crystal & space group & system & functional & vacuum work function [eV] \\
\hline
(110)-oriented CoNi₄Al₅ surface & P4/m, #83 & film thickness 9.1 Å & PBE & 4.28 \\